First-principles data

With r2SCAN meta-GGA, we obtain for Sr2VAlO5 (space group Ima2) a max. atomic spin moment ms of 1.770 μB. Calculations on AlInGa2S6 (space group R3) (+1.8% shear strain between [0001] and [1-100]) with PET-OMat-S (machine-learned potential) yield a strain energy per atom of 0.246 meV per atom and a shearing stress of 0.240 GPa. Calculations on tetragonal intermetallic Y₄Pd₄AlBi (space group No. 83) ([100] axis strained uniaxially by +1.5%) with AM05 yield a density of states N(E) averaged over approximately EF ± 0.2 eV of 0.584 states/eV per atom. With SevenNet-l3i5 (machine-learned potential), we obtain for monoclinic cesium silver fluoride Cs₄AgF₅ (space group No. 12) (remark: without LO-TO splitting) a highest-frequency Γ mode without LO–TO splitting of 421 cm^-1. With PET-OMat-S+D3(BJ) (machine-learned potential), we obtain for rhombohedral HfSiC₂ (space group No. 160) a Voigt–Reuss–Hill shear modulus of 46.11 GPa, a Hill-averaged Young's modulus of 126.7 GPa, a C11 of 283.6 GPa, a C12 of 93.62 GPa, a C13 of 99.81 GPa and a C33 of 362.4 GPa. Calculations on tetragonal hafnium tin oxide HfSn₃O₈ (space group No. 121) with GGA-PBEsol yield a cell volume per atom of 11.3 Å³ per atom. Calculations on cubic lithium silver chloride LiAg₃Cl₄ (space group No. 215) with optB88-vdW yield a C11 of 32.01 GPa, a C12 of 31.68 GPa and a C44 of -2.70 GPa. Calculations on cubic intermetallic TiMo₇ (space group No. 229) with GGA-PBEsol yield a density of states N(E) averaged over approximately EF ± 0.2 eV of 0.538 states/eV per atom. With GGA-PBEsol, we obtain for HfZrN2 (space group R-3m) (-1.5% biaxial strain in the (0001) plane) a cell volume per atom of 11.4 Å³ per atom. Calculations on tetragonal ordered BaZr₀.₅Hf₀.₅O₃ (space group No. 123) with GGA-PBE yield a calculated E_gap of 3.29 eV. Calculations on Ti2CSi (space group Pmmn) (on the lattice of Zr2CSi) with GGA-PBE yield a calculated E_gap of 0.00 eV. With GGA-PBE, we obtain for cubic calcium aluminum oxide Ca₄Al₆O₁₃ (space group No. 217) (-1% (001) biaxial strain) a strain energy per atom of 1.311 meV per atom and an average of the two in-plane principal stresses (tension taken as positive) of -1.250 GPa.